DFT results

We ran r²SCAN+rVV10 shifted to the HSE06 gap on AuGaSe2 in P42/m and found that its refractive index perpendicular to the c axis at 589 nm is 2.54 and its index of refraction for c-polarized light (589 nm) is 2.61.

We ran DFT-r2SCAN on YAuAl in Pnma and found that its calculated Eg is 0.0 eV.

We ran DFT-r2SCAN on ordered Hf₀.₅Zr₀.₅Mn₂ in R3m and found that its average volume per atom is 16 A^3/atom.

We ran r²SCAN+SOC on CuCNH₂S₂ in P2₁2₁2₁ and found that its magnitude of the valence-band spin splitting is 6 meV, its spin-splitting coefficient αVB is 0.08 eV Å and its spin splitting of the conduction band is 2 meV.

We ran DFT-r2SCAN on Hf₃Sb in I-4 and found that its elastic stiffness constant C16 is 3.0 GPa.

When YPd₂B in P6₂22 is calculated with DFT-r2SCAN, the 4d-projected electron count per Y site in the occupied bands is 1.9, the barycentre of the filled part of the Y 4d band referenced to the Fermi energy is -2.72 eV, the 4d-projected electron count per Pd site in the occupied bands is 9.1, the barycentre of the filled part of the Pd 4d band referenced to the Fermi energy is -3.88 eV, the 2p-projected electron count per B site in the occupied bands is 2.5 and the barycentre of the filled part of the B 2p band referenced to the Fermi energy is -3.79 eV.

We ran r²SCAN+rVV10 on Rb₂Cd₂BiAs in P4mm and found that its average volume per atom is 32 A^3/atom.

When SrSi6 in Cmcm is calculated with DFT-r2SCAN, the mean Bader charge on strontium atoms is 1.40 e and the mean Bader charge on silicon atoms is -0.23 e.